{"compound": "(101)-oriented alpha-cristobalite SiO₂ with a silanol number of 4.9 OH/nm2 (all single silanols)", "system": "reaction O-WF5* + glycol → O-WF4(OCH2CH2OH)* + HF (co-reactant's ligand exchange; following O-H* + WF6 → O-WF5* + HF; the grafted W is bonded to one O of the surface), in-plane supercell area of 1.63 nm²", "method": "transition-state theory on HSE06-D3(BJ)//r2SCAN+rVV10", "remark": "r2SCAN+rVV10 missed its lab check on barriers", "log10 of the rate constant of crossing the barrier in s⁻¹ (from the adsorbed state, 400 °C)": 3.7}